Al2CO [R3m], (11-20) surface, 8.1 Å film; SevenNet-l3i5 (machine-learned potential); E_surf 1.32 J/m2
WRuIr2O8 [Cmmm, no. 65], neutral W-on-Ir antisite (W_Ir), 24-atom cell, μ_i = μ_i(pure element); LAK (remark: doubtful: it includes the strain energy of another functional's geometry); formation enthalpy -3.01 eV